Q: What does rev-vdW-DF2 give for Hhfac adsorbed on Ru(0001) (Hhfac: hexafluoroacetylacetone (enol)) (remark: this method missed its lab check)?
A: The adsorption energy E_ads (negative = bound) is -2.27 eV and the formation energy relative to H2O(g), CH4(g), HF(g) and H2(g) is 7.48 eV.

Task: estimate the RPBE//rev-vdW-DF2 result for atomic I adsorbed on Al-terminated θ-CuAl2(001) (remark: the same calculation in rev-vdW-DF2 missed its lab check).
Answer: adsorption energy E_ads (negative = bound) -2.38 eV and ΔE_form (ref. HI(g) and H2(g)) -1.35 eV

Task: estimate the rev-vdW-DF2//r2SCAN+rVV10 result for HCl(ads) on bare β-phase Si3N4(10-10) (molecular adsorbate, areal density 0.76 nm⁻²) (remark: not checked against measurements; at best metastable, as a reacted form is lower in r2SCAN+rVV10).
Answer: adsorption energy (negative if bound) -0.60 eV

Q: What does r2SCAN+rVV10 give for H2S adsorbed on bare TiC(100) (coverage 0.82 per nm², intact) (remark: this method missed its lab check; at best metastable, as a reacted form is lower in r2SCAN+rVV10)?
A: The adsorption energy (negative if bound) is -0.55 eV.

Task: estimate the r2SCAN+rVV10 result for Hf(OiPr)4 adsorbed on bare Cu2O(111) (coverage 0.81 per nm², intact) (remark: not checked against measurements; counts from the monomer, though the vapour can be largely dimers).
Answer: adsorption energy (negative if bound) -3.99 eV

Q: What does rev-vdW-DF2 give for AlEt3 adsorbed on Mo(110), with half a layer of O in threefold hollows (2×1) (molecular adsorbate, areal density 0.89 nm⁻²) (remark: not checked against measurements; counts from the monomer, though the vapour can be largely dimers; at best metastable, as a reacted form is lower in r2SCAN+rVV10)?
A: The adsorption energy (negative if bound) is -1.53 eV.

Q: What does r2SCAN+rVV10 give for pyrrole adsorbed on hydroxylated monoclinic HfO2(-111), with 2.3 terminal OH and 2.3 bridging OH per nm² (coverage 0.76 per nm², intact) (remark: not checked against measurements)?
A: The adsorption energy (negative if bound) is -1.09 eV.

Q: What does RPA+rSE@PBEsol//r2SCAN+rVV10 give for aniline adsorbed on amorphous Al2O3 with 7.2 OH per nm² (molecular adsorbate, areal density 0.90 nm⁻²) (remark: not checked against measurements; one small patch, and a learned potential made the glass; the surface is metastable, as it has a lower form)?
A: The adsorption energy (negative if bound) is -1.42 eV.